First-principles data

Sn$_2$Sc$_6$O in Fm$\bar{3}$m, no. 225 by r²SCAN => wavelength (dip in reflectance) 680 nm, reflectance (dip in reflectance) 34 %
Sc$_3$YS$_6$ in P2$_1$/m, no. 11 by r²SCAN => mean Bader basin volume (Y) 14.2 Å³, mean Bader basin volume (Sc) 10.2 Å³, mean Bader basin volume (S) 26.5 Å³
Sc3Cu4Si4 in Immm by r²SCAN => mean Bader basin volume (Sc) 11.2 Å³, mean Bader basin volume (Cu) 15.6 Å³, mean Bader basin volume (Si) 18.5 Å³
C$_{13}$H$_{11}$N$_3$O$_2$ in P$\bar{1}$, no. 2 by r2SCAN+rVV10 => energy above hull 202 meV/atom, cohesive energy 5.18 eV/atom, density 1.49 g/cm³